Simulation summary

According to DFT-PBE, the (10-10) surface of Fe2Ni (space group P-3m1) (3.5 Å film) has a work function of 4.12 eV.